Calculated properties

- triclinic ordered GeSe0.75S0.25 (space group P-1), Sn dopant on a S site, chemically ordered alloy: DD-RSH-CAM ε(+2/0) − Ev 0.36 eV, Ec − ε(+2/0) 1.05 eV
- Ru50W50 as a non-crystalline solid, quenched from the melt: LDA on PBEsol geometries (remark: a learned potential made the glass) N(EF) 0.84 states/(eV atom)